| Compound | Symmetry | Case | Theory | Remark | Formation energy for EF in the middle of the band gap [eV] |
|---|---|---|---|---|---|
| CdBeS2 | I-42d | F on S's site, in the growth that favours it most | r2SCAN with HSE06 band edges | further charges may be stable | 1.58 |